1. face-centered cubic Ir, point defect Cu_Ir, 1 of 27 replaced: DFT-PBE substitutional energy 0.73 eV
2. MgGeN₂ in P3m1, no. 156, point defect Vac_Ge×, biaxially strained by +2% in the (0001) plane (ordered-cell indices), supercell of 36 atoms, chemical potentials of the pure elements: DFT-PBEsol E_form 6.49 eV
3. SrBiSbO6 in P312: SevenNet-l3i5 (machine-learned potential) polycrystalline transverse sound velocity 2.479 km s⁻¹, elastic Debye temperature θ_D 327.3 K
4. Co₃Ni₂Si₁₀ in P1̄, no. 2: DFT (LDA) mean density of states in a window of roughly ±0.4 eV centred on E_F 0.207 states/eV per atom
5. GeSi3C3Sn in P3m1, (11-20) surface, 6.7 Å film: DFT (LDA) ionization potential (IP) 4.79 eV
6. ordered InTe₀.₅Se₀.₅ in R3m, no. 160, nanosheet, 3 ML: PBEsol+D3(BJ) (remark: doubtful) electron affinity (EA) 4.38 eV
7. BSb in F-43m, (110) surface, 9.2 Å film: WC (remark: doubtful: it includes the strain energy of another functional's geometry) γ_surf 1.37 J/m2
8. ordered Zr₀.₅Ti₀.₅O₂ in P2₁, no. 4: DFT (LDA) unit-cell parameter a 4.904 angstrom, b-axis lattice constant 5.025 angstrom, c-axis lattice parameter 5.064 angstrom, theoretical density 5.475 g/cc, average distance from each atom to its closest neighbor 1.974 angstrom, conventional unit-cell parameter β 99.16 degrees [measured: Zr0.5Ti0.5O2 (orthorhombic, Pbcn): density 5.15 g/cm³ (theoretical density from unit cell)]